Computed values

pristine Mo(110), reaction [C4H9O3P]H* + HfCl4 → [C4H9O3P]HfCl3* + HCl at a full inhibitor layer of butylphosphonic acid (bound by BuPO3H2 → PC4H10O3* + ½ H2; 5.9 per nm²), 1.54 nm² cell, gas at 10 Pa | transition-state theory on rev-vdW-DF2//r2SCAN+rVV10 (remark: not checked against measurements; from a constrained structure, not a true saddle; the final products' energy is unknown; with estimated vibrations) | log10 of the site-normalized net reaction rate in s⁻¹ at 150 °C, with competing channels neglected: -52.4 | log10 of the site-normalized net reaction rate in s⁻¹ at 250 °C, with competing channels neglected: -42.5 | log10 of the site-normalized net reaction rate in s⁻¹ at 350 °C, with competing channels neglected: -35.6
pristine Ru(0001), reaction RuO4 → RuO3* + O* at a full inhibitor layer of CF3COOH (bound by CF3COOH → C2O2F3* + ½ H2; 6.3 per nm²), less one molecule per cell,, 1.57 nm² cell, gas at 10 Pa | transition-state theory on r2SCAN+rVV10 (remark: not checked against measurements; from a constrained structure, not a true saddle; the inhibitors move aside, over an unknown barrier; the rate leaves out the wait in a deeper state, so may be far too fast; the top may be a constrained point on the way into the layer; with estimated vibrations) | log10 of the site-normalized net reaction rate in s⁻¹ at 150 °C, with competing channels neglected: -5.0 | log10 of the site-normalized net reaction rate in s⁻¹ at 250 °C, with competing channels neglected: -4.0 | log10 of the site-normalized net reaction rate in s⁻¹ at 350 °C, with competing channels neglected: -3.2